First-principles data

[PBEsol] SiO2(101) (α-cristobalite, 4.9 single silanols/nm²), band of the bend of CH bonded to two C and Hf (mixed with the C-C stretch of CH bonded to two C and Hf; the 2nd highest in wavenumber of 5 such; 2 modes per cell) at the reacting site before the step O-Hf(C5H5)(OH)2* + H2O → O-Hf(OH)3* + CpH (earlier: HfCp(NMe2)3 binds at O-H and loses NMe2 as HNMe2, then H2O replaces the grafted group's NMe2 with OH, releasing HNMe2 (twice)), 1.6 nm² supercell (remark: not checked against measurements): infrared intensity per cell for polarization perpendicular to the surface = 32 km/mol